compound  system  theory  result
Hf0.5Zr0.5O2, tetragonal, S.G. P42/nmc, N on 3.12% of anion sites, compensating O vacancies on 1.56% of O sites  polar-phase (111) in-plane lattice, ε_∥ = -2%, this phase in its lowest-energy epitaxial orientation, single quasirandom Hf16Zr16O61N2 supercell  r2SCAN+rVV10  mean Hf charge state from Bader partitioning, positive for electron loss 2.72 e; mean Zr charge state from Bader partitioning, positive for electron loss 2.68 e; mean O charge state from Bader partitioning, positive for electron loss -1.36 e; mean N charge state from Bader partitioning, positive for electron loss -1.76 e
Sc- and P-codoped o-HfO2 (Pca2₁), Sc at 9.38% and P at 9.38% of the cation sublattice  0 GPa, Hf26Sc3P3O64 quasirandom supercell, single configuration  r2SCAN+rVV10  mean Hf charge state from Bader partitioning, positive for electron loss 2.73 e